| crystal | symmetry | system | theory | remark | isotropic ⁷³Ge hyperfine coupling a [MHz] | axial ⁷³Ge hyperfine coupling b (A∥ = a + 2b) [MHz] |
|---|---|---|---|---|---|---|
| zincblende Si₀.₅Ge₀.₅ | F4̄3m, No. 216 | C interstitial (Cᵢ), an ordered alloy, charge +1, spin 1/2, about C2v symmetry, nucleus: Ge with 4 Si at 2.38 to 2.40 Å, 3.33 Å from the atom with the most spin, mean of 4 alike | HSE06 | sensitive to the k-mesh; rough, as it's sensitive to the k-mesh; the isotropic part lacks core polarization | -12.0 | -2.38 |
| germanium-I | - | divacancy (V(Ge)–V(Ge)), at the measured lattice, charge -1, spin 1/2, about Cs symmetry, nucleus: Ge with 4 Ge at 2.45 to 2.54 Å, 3.97 Å from the atom with the most spin, mean of 2 alike | PBEsol on HSE06 geometries | this charge is never the stable one; another electronic state than HSE06's; may be spin-contaminated; the isotropic part lacks core polarization | -10.3 | -1.41 |
| alpha-quartz germanium dioxide | P3₁21, No. 152 | O vacancy (V(O)), charge +1, spin 1/2, about C1 symmetry, nucleus: Ge with 4 O at 1.70 to 1.92 Å, part of the defect, 4.39 Å from the atom with the most spin | PBEsol on HSE06 geometries | this charge is never the stable one; the isotropic part lacks core polarization | -0.68 | -0.04 |
| diamond cubic Si | Fd-3m | interstitial Ge, charge +1, spin 1/2, about C3v symmetry, nucleus: Ge with 7 Si at 2.46 to 2.71 Å, part of the defect and with the most spin | DD-PBE0 on HSE06 geometries | this charge is never the stable one; probably depends on the cell's size; the isotropic part lacks core polarization | -2.41 | -8.65 |
| beta-Si3N4 | P63/m | Ge on N's site, charge 0, spin 1/2, on the N site with 3 Si at a mean 1.73 Å, about C3h symmetry, nucleus: Ge with 3 Si at 2.14 Å, part of the defect and with the most spin | HSE06 | this charge is never the stable one; the isotropic part lacks core polarization | -17.0 | -35.1 |